{"formula": "SnSiTe3", "sg": "C2/m, no. 12", "xc": "HSE06 hybrid DFT", "computed energy band gap [eV]": 0.6}
{"formula": "Sr2CaWO6", "sg": "P21/c", "xc": "r2SCAN meta-GGA", "formation energy per atom [eV atom⁻¹]": -3.1}
{"formula": "BaIn2O4 (barium indium oxide)", "sg": "Pnma, no. 62", "xc": "r2SCAN+rVV10", "formation energy per atom [eV atom⁻¹]": -2.2}
{"formula": "intermetallic Th2Cu5Al5", "sg": "Pmmm, no. 47", "xc": "r2SCAN meta-GGA", "formation energy per atom [eV atom⁻¹]": -0.5}
{"formula": "Pt2CuBe", "sg": "P4/mmm", "xc": "r2SCAN meta-GGA", "magnetic moment per atom [Bohr magnetons per atom]": 0.0}
{"formula": "V2Si2O7", "sg": "P-1, no. 2", "xc": "Boltzmann equation in the hybrid HSE06", "remark": "without scattering by spins", "max-to-min anisotropy ratio of the phonon thermal conductivity at 300 K from HSE06 BTE calculations": 1.05, "lowest directional lattice thermal conductivity at 300 K from the Boltzmann transport equation with HSE06 [W/m·K]": 6.20, "orientation-averaged phonon thermal conductivity at 300 K calculated with the HSE06 hybrid functional [W/m·K]": 6.37}
{"formula": "LiVSiO4", "sg": "Pnma, no. 62", "xc": "r2SCAN+U", "formation energy per atom [eV atom⁻¹]": -2.8}
{"formula": "beta-NaFeO2-type MgSiN2", "case": "(100) slab", "xc": "r2SCAN+rVV10", "ionization energy [eV]": 5.0}
{"formula": "Sr2Ag2ZrS5 (strontium silver zirconium sulfide)", "sg": "C2/m, no. 12", "xc": "r2SCAN meta-GGA", "largest principal effective mass of holes [m₀]": 2.33, "vertical energy spacing from the valence band edge to the next band below [eV]": 0.40, "minimum splitting between the top two valence bands near the VBM [eV]": 0.31, "magnitude of the exchange splitting of the valence band edge [eV]": 0.00}
{"formula": "Zr5Sb3O", "sg": "P6_3/mcm, no. 193", "xc": "Ziman's formula (on r2SCAN's electron-phonon coupling, with PBEsol's spin-orbit correction)", "phonon-limited TCR at 300 K (r2SCAN, including any SOC correction) [% per K]": 0.357}
{"formula": "Ba2WO5 (barium tungsten oxide)", "sg": "Pnma, no. 62", "case": "gap: HSE06, wavelength: 589, thickness: 500", "xc": "r2SCAN with independent particles and HSE06's gap", "polarization anisotropy of the absorption onset [eV]": 0.08, "α(589 nm) [per μm]": 0.00, "photovoltaic efficiency limit for an absorber thickness of 500 nm [%]": 0.0, "high-frequency dielectric constant ε∞ in the independent-particle approximation": 4.28, "Abbe number Vd": 29.4}
{"formula": "PKU-5 (Al4B6O15)", "xc": "r2SCAN meta-GGA", "electronic dielectric constant": 2.58, "frequency of the lowest-lying optical mode [cm-1]": 172, "wavenumber of the highest vibrational mode at the Brillouin zone center with TO–LO splitting [cm-1]": 1499, "reciprocal effective permittivity for polarons (1/ε∞ − 1/ε0)": 0.204}
{"formula": "Ag2HgGeSe3S", "sg": "P1, no. 1", "case": "(001) slab", "xc": "r2SCAN meta-GGA", "remark": "may be polar", "surface energy γ [J m-2]": 0.3}
{"formula": "intermetallic LaYZnAl3", "sg": "R3m, no. 160", "xc": "r2SCAN meta-GGA", "shear elastic modulus [GPa]": 45, "elastic modulus (E) [GPa]": 113}
{"formula": "Li2SnSe3 (lithium tin selenide)", "sg": "Cc, no. 9", "xc": "HSE06 hybrid DFT", "computed min. direct gap [eV]": 2.17}
{"formula": "Y2GeS", "sg": "I4_1/amd, no. 141", "xc": "a learned potential, quasi-harmonic to first order, on a structure that the potential relaxed and DFT didn't", "linear thermal expansion coefficient αc at 300 K calculated with a machine learning interatomic potential [10⁻⁶/K]": 10.4}
{"formula": "KP (potassium phosphide)", "sg": "P2_12_12_1, no. 19", "xc": "r2SCAN+rVV10", "computed energy band gap [eV]": 1.4}
{"formula": "Rb2HfO3", "sg": "Pnma", "case": "(010) surface", "xc": "r2SCAN meta-GGA", "surface energy γ [J m-2]": 0.5}
{"formula": "MgZn4S5 (magnesium zinc sulfide)", "sg": "Cmc2_1, no. 36", "xc": "r2SCAN, at 0 K, by one route", "spontaneous polarization Ps [μC cm⁻²]": 61.6}
{"formula": "BaCaF4 (barium calcium fluoride)", "sg": "Cmc2_1, no. 36", "xc": "r2SCAN+rVV10", "formation energy per atom [eV atom⁻¹]": -4.2}
{"formula": "AcRh6Sn4", "sg": "P-6m2", "case": "(10-11) surface", "xc": "r2SCAN meta-GGA", "surface energy γ [J m-2]": 1.5}
{"formula": "Th7Ni3", "sg": "P63mc", "xc": "r2SCAN meta-GGA", "ρ_calc [g cm⁻³]": 11.54, "decomposition energy (negative if stable) [meV per atom]": -3, "cohesive energy Ec [eV atom⁻¹]": 5.81, "D(EF) [per eV per atom]": 1.08}
{"formula": "K4Fe2O5", "sg": "P21/c", "xc": "r2SCAN meta-GGA", "formation energy per atom [eV atom⁻¹]": -1.7}
{"formula": "SrBiVO5 (strontium bismuth vanadium oxide)", "sg": "P-1, no. 2", "xc": "Meep, on r2SCAN with the gap of HSE06", "extinction ratio of the wire-grid polariser at a wavelength of 365 nm [dB]": 0.0, "365 nm transmittance as a wire-grid polarizer [%]": 96}